Computed values

1. a-InGaZnO4 at a low density of 4.75 g/cm³, In atom (with a share of the trapped electrons; neighbours O at 2.01, 2.18 and 2.21 Å; nearest metal In at 2.77 Å; 2.19 Å from the defect) at an O vacancy (charge 0; the missing O was bonded to 2 In and 1 Zn; nearest metals In at 2.1 Å, In at 2.2 Å, Zn at 2.5 Å, Zn at 2.8 Å and Zn at 3.6 Å): HSE06 on r2SCAN geometries (remark: such values missed their lab check, which had only other elements; a learned potential made the glass) nuclear quadrupole interaction constant C_Q(¹¹⁵In) -403 MHz, quadrupolar asymmetry parameter ηQ 0.77